The reaction O-H* + WF6 → O-WF5* + HF (first ligand exchange) on OH/NH-terminated β-Si3N4(0001) (6.0 and 6.0 nm⁻², respectively) (simulation cell of area 1.50 nm²) was studied in HSE06-D3(BJ)//r2SCAN+rVV10 (remark: not checked against measurements), where its overall reaction energy ΔE (isolated reactants → isolated products) equals -0.27 eV, its reaction energy ΔE at the best site sampled, with reactants and products at infinite separation equals -0.34 eV, its ΔE_rxn from separated reactants to products still adsorbed on the surface equals -0.34 eV and its energy cost of releasing the product molecule from the surface into the gas phase equals 0.07 eV.

the reaction HI* → H* + I* on Ir(111) precovered with 13.6 F per nm² (1.03 nm² cell) was studied in optB88-vdW//rev-vdW-DF2 (remark: not checked against measurements; an adsorbed state may be short-lived), where its energy of reaction with all species adsorbed separately equals -0.47 eV.

Within r2SCAN+rVV10, the reaction O-H* + ZrCl4 → O-ZrCl3* + HCl (first ligand exchange) on hydroxylated hexagonal La2O3(0001) surface with 10.0 OH/nm² (surface supercell of 1.20 nm²) (remark: not checked against measurements) is found to have a reaction energy ΔE, separated reactants → separated products of -2.54 eV, an overall reaction energy at the best site found, separated reactants to separated products of -2.73 eV, a reaction energy to the adsorbed product state, referenced to the separated reactants, before desorption of -3.21 eV and an E_des (product) of 0.67 eV.

the reaction Al(hfac)* → Al* + hfac* on Al-terminated θ-CuAl2(001) precovered with 8.2 F per nm² (1.83 nm² cell, hfac: hexafluoroacetylacetonate) was studied in optB88-vdW//rev-vdW-DF2 (remark: this method puts whole depositions too far uphill; the surface itself rearranges; the layer rearranges into a lower form than its reference; an adsorbed state may be short-lived; may include a further rebuilding of the surface), where its energy of reaction with all species adsorbed separately equals 0.01 eV.

The reaction Ti(NMe2)3* → Ti(NMe2)2* + NMe2* (further dissociation; following Ti(NMe2)4 → Ti(NMe2)3* + NMe2*; the grafted Ti is bonded to three Al of the surface) on bare Al(111) surface (surface supercell of 1.10 nm²) was studied in RPBE//r2SCAN+rVV10 (remark: not checked against measurements; a structure isn't fully relaxed), where its reaction energy (negative = exothermic) equals 0.69 eV.

W(CH3)Cl5(a) → WCl5(a) + CH3(a) on the tungsten (110) surface was studied in optB88-vdW//rev-vdW-DF2 (remark: this method puts whole depositions too far uphill), where its energy of reaction with all species adsorbed separately equals -3.11 eV.

Within rev-vdW-DF2, the dissociation step *(CH3)3CNH2 → *CH3C(CH3)CH3 + *NH2 on the (100) facet of HfN terminated by both Hf and N (remark: not checked against measurements) is found to have an energy of reaction with all species adsorbed separately of -0.75 eV.

the reaction CH3OH* → CH3O* + H* on Mo(110) precovered with 6.2 I per nm² (1.12 nm² cell) was studied in rev-vdW-DF2 (remark: not checked against measurements), where its energy of reaction with all species adsorbed separately equals -1.38 eV.

The ligand transfer F* + CCl4 → Cl* + CFCl3, which hands Cl to a top La atom (originally bonded to 9 F) on LaF3(0001) surface (cell area 1.33 nm²) was studied in r2SCAN+rVV10 (remark: not checked against measurements; other bonds change too), where its overall reaction energy, separated reactants to separated products equals -0.42 eV, its reaction energy to the adsorbed products, referenced to the separated reactants, excluding desorption equals -0.88 eV and its reaction energy of the product desorption step equals 0.47 eV.

The reaction Sn-O + NH3 → Sn-NH2 + H-O of one molecule with one Sn-O bond in non-crystalline SnO2 (at one Sn–O–Sn linkage of 141°, 2.04 Å breaking bond selected for a low-energy final state, target Sn bonded to 6 O, leaving O to 2 Sn) was studied in r2SCAN+rVV10 (remark: this method missed its lab check on reaction energies; a learned potential made the glass; other bonds change too; the search is unsure in glasses with a metal), where its energy of reaction from the separated gas molecule and glass, negative when energetically favored equals -0.95 eV.

the elementary step Ta(HI)NI3(ad) → TaNI3(ad) + HI(ad) on ε-TaN(10-11) terminated by N atoms was studied in RPBE//rev-vdW-DF2 (remark: this method puts whole depositions too far uphill), where its energy of reaction with all species adsorbed separately equals -1.16 eV.

Within r2SCAN+rVV10//rev-vdW-DF2, the reaction Al(N(CH3)2)2* + ZrI4* → Al(N(CH3)2)2I* + ZrI3* on Al-terminated D023-ZrAl3(110) (remark: this method puts whole depositions too far uphill) is found to have an energy of reaction with all species adsorbed separately of 0.14 eV.

The reaction Cl* + H* → HCl(g) (recombinative desorption) at the two atoms of one dimer (Ga-Cl and As-H) on otherwise clean GaAs(001) c(4×4)α (dimer in the middle position of its block, in-plane cell area 1.28 nm²) was studied in r2SCAN+rVV10 (remark: not checked against measurements), where its energy change of reaction, final state = separated products equals 1.12 eV, its surface reaction energy excluding product desorption equals 0.82 eV and its E_des (product) equals 0.30 eV.

Within rev-vdW-DF2, HCOOH* dissociation to CHOH* and O* on the Rh(211) surface at a Cp precoverage of 1.7 nm⁻² (A = 1.78 nm²) (remark: not checked against measurements; the search may have missed a lower arrangement of the layer) is found to have an energy of reaction with all species adsorbed separately of -0.27 eV.

the decomposition of SiH2I2* to SiHI2* + H* over Co/Si-terminated CoSi(100) in the presence of preadsorbed atomic chlorine (8.5 atoms/nm²) (A = 1.17 nm²) was studied in r2SCAN+rVV10//rev-vdW-DF2 (remark: not checked against measurements; the surface itself rearranges; it may split as it lands; the layer rearranges into a higher form than its reference, and a lower one may exist; the slab's lower magnetic state isn't used), where its energy of reaction with all species adsorbed separately equals 1.10 eV.

Within r2SCAN on r2SCAN+rVV10 geometries, the reaction Al-O + H2O → Al-OH + H-O of one molecule with one Al-O bond in non-crystalline LaAlO3 (averaged over 3 representative bonds) (remark: the same calculation in r2SCAN+rVV10 missed its lab check on reaction energies; a learned potential made the glass; the search is unsure in glasses with a metal; many such bonds gave no path; at some sites the attacked bond doesn't fully break) is found to have an energy of reaction from the separated gas molecule and glass, negative when energetically favored of 0.59 eV.